## gaseous GaHF2
rev-vdW-DF2//r2SCAN+rVV10 results
remark: only r2SCAN+rVV10 has a lab check's verdict
E(dimer) − 2E(monomer), per dimer: -1.54 eV

## gaseous Al(CH3)3
ωB97M-V//r2SCAN+rVV10 results
remark: only r2SCAN+rVV10 has a lab check's verdict
E(dimer) − 2E(monomer), per dimer: -0.97 eV